Sb$_2$Se$_2$S, two-dimensional crystal by r2SCAN+D4 (remark: doubtful) → valence band maximum below the vacuum level 5.46 eV
cadmium diarsenide(110) slab (space group No. 33), 9.9 Å film by SCAN → valence band maximum below the vacuum level 4.78 eV
KCd$_2$F$_5$(100) slab (space group No. 71), 7.0 Å film by r2SCAN+D3(BJ)-ATM → valence band maximum below the vacuum level 7.42 eV
SnGe$_4$Si(100) slab (space group No. 119), 4.1 Å film, hydrogen-capped by r2SCAN meta-GGA → valence band maximum below the vacuum level 4.84 eV
Te$_2$As$_2$S (space group No. 166), two-dimensional crystal, 1 layer by HSE06+D3 → valence band maximum below the vacuum level 5.17 eV
YbAuSb, (10$\bar{1}$0)-oriented film, about 8 Å thick, with Cu for the outermost Au by HSE06 hybrid DFT → valence band maximum below the vacuum level 4.41 eV
SrZn$_2$As$_2$(100) slab (space group No. 139), 8.0 Å film by DFT (PBEsol) → valence band maximum below the vacuum level 3.74 eV
Ti2RuNiSb2 (space group I-42d), (110) surface, 10.6 Å film by DFT (PBEsol) → valence band maximum below the vacuum level 4.28 eV
FrCdP(101) slab (space group No. 129), 8.0 Å film by DFT (PBEsol) → valence band maximum below the vacuum level 3.50 eV
AgSnCl$_3$(0001) slab (space group No. 148), 12.0 Å film by LAK → valence band maximum below the vacuum level 6.91 eV
W3MoS7Se (space group Pm), sheet, 1 layer by DFT-LDA (remark: doubtful) → valence band maximum below the vacuum level 5.85 eV
CsSnSbBr$_6$(11$\bar{2}$0) slab (space group No. 149), 3.7 Å film by HSE06 hybrid DFT → valence band maximum below the vacuum level 6.44 eV
Ge$_3$O$_4$(010) slab (space group No. 55), 8.4 Å film by DFT-LDA → valence band maximum below the vacuum level 6.17 eV
Ba2MgS2I2 (space group I4/mmm), (100) surface, 7.4 Å film by r2SCAN meta-GGA → valence band maximum below the vacuum level 4.31 eV
diindium pentatelluride (space group No. 12), two-dimensional crystal, 3 layers by HISS → valence band maximum below the vacuum level 5.47 eV
In$_4$S$_2$Se$_3$Te (space group No. 6), two-dimensional crystal, 1 layer by r2SCAN+D3(BJ) (remark: doubtful) → valence band maximum below the vacuum level 6.09 eV
Hg$_3$S$_2$Se(010) slab (space group No. 36), 10.9 Å film by r2SCAN+D4 → valence band maximum below the vacuum level 5.66 eV
CuGaOS(001) slab (space group No. 14), 8.8 Å film by DFT-LDA → valence band maximum below the vacuum level 5.30 eV
BaSrNCl (space group R3m), (11-20) surface, 11.8 Å film by HSE12s → valence band maximum below the vacuum level 2.80 eV
LuAP (LuAP), (001) surface plane, 10.2 Å film by r2SCAN meta-GGA → valence band maximum below the vacuum level 6.40 eV
Ga$_5$P$_4$Sb(100) slab (space group No. 82), 13.2 Å film by HSE06 hybrid DFT → valence band maximum below the vacuum level 5.06 eV
YScO3 (space group R-3), (10-11) surface, 4.5 Å film by r2SCAN+D3(BJ)-ATM → valence band maximum below the vacuum level 4.07 eV
rocksalt strontium polonide(001) slab, 10.1 Å film by revTPSS → valence band maximum below the vacuum level 4.36 eV
In2Ga2S5Se (space group C2), (100) surface, 9.3 Å film by HSE06 hybrid DFT (remark: doubtful: the cells may differ in a second way, such as a distortion that only some of them made, so their differences needn't come from the stated change) → valence band maximum below the vacuum level 6.87 eV